crystal  space group  system  lab value  theory  remark  result
Rb2Mn3S4  No. 12  neutral Rb self-interstitial, 36-atom cell  -  r2SCANh  not the ground state  calculated largest energy gap near the Fermi level 1.614 eV; cell spin magnetic moment 59 μ_B; maximum atom-resolved spin moment 4.354 μ_B
zinc-blende cadmium selenide  -  Sb dopant on a Cd site, 1 in 16  undoped CdSe (zincblende, F-43m): band gap = 1.7 eV (300 K)  MS0  -  calculated largest energy gap near the Fermi level 0.984 eV; calculated occupied-unoccupied gap 0.000 eV
CuFeCl3Br  No. 1  Ni dopant on a Fe site, 1 in 4  -  TPSSh  -  calculated largest energy gap near the Fermi level 1.034 eV; calculated occupied-unoccupied gap 1.034 eV; cell spin magnetic moment 2 μ_B; maximum atom-resolved spin moment 3.813 μ_B
gahnite (zinc aluminate)  -  Ag dopant on an Al site, 25% Ag  -  HSE06  doubtful: a missing or small moment may come from starting with too little spin, or none  calculated largest energy gap near the Fermi level 2.715 eV; calculated occupied-unoccupied gap 0.000 eV
LuScCu2O2Se2  No. 99  neutral interstitial H, 32-atom cell  -  HSE06  doubtful: a missing or small moment may come from starting with too little spin, or none  calculated largest energy gap near the Fermi level 1.603 eV; calculated occupied-unoccupied gap 0.000 eV
ordered Hg0.25Zn0.75S0.75Te0.25  No. 156  Se dopant on a S site (next to 3 Hg and 1 Zn), 1 in 12  -  HISS  -  calculated largest energy gap near the Fermi level 1.134 eV; calculated occupied-unoccupied gap 1.134 eV
MgLaCuP2  P3m1  -  -  revPBE0  -  calculated largest energy gap near the Fermi level 1.748 eV; calculated occupied-unoccupied gap 1.748 eV
ordered ZnS0.125Te0.875  No. 160  -  -  HSE06  -  calculated largest energy gap near the Fermi level 1.531 eV; calculated occupied-unoccupied gap 1.531 eV
BaMg2O3  No. 71  Br dopant on an O site (6-fold site), 16.7% Br  -  HSE06  -  calculated largest energy gap near the Fermi level 3.532 eV; calculated occupied-unoccupied gap 0.000 eV
ordered Hg0.25Zn0.75S0.75Se0.25  No. 156  -  -  optB88-vdW  -  calculated largest energy gap near the Fermi level 0.397 eV; calculated occupied-unoccupied gap 0.397 eV
Ag2CdSnS3Se  No. 8  Cl dopant on a S site (site 1 of 2), 8.33% Cl  -  HSE06  doubtful  calculated largest energy gap near the Fermi level 0.646 eV
B1 magnesium selenide  -  P dopant on a Mg site, 1 in 16  undoped MgSe (zinc blende, F-43m): band gap = 4.05 eV (300 K)  RS-DDH  doubtful  calculated largest energy gap near the Fermi level 1.361 eV